HfPd6Sn [P4/mmm]; DFT (r2SCAN) (remark: metallic, and in good metals electrons carry most of the heat); electron thermal conductivity k_e at 300 K (WF law): 45 W m⁻¹ K⁻¹; bulk modulus divided by modulus of rigidity: 2.34; longitudinal wave velocity: 4.78 km s⁻¹; transverse sound velocity: 2.49 km s⁻¹; v_m: 2.79 km s⁻¹; T_Debye: 330 K; minimum lattice thermal conductivity κ_min: 0.86 W m⁻¹ K⁻¹
NdAuSn [P63mc]; DFT (r2SCAN); density of states at the Fermi level with spin-orbit coupling: 0.14 per eV per atom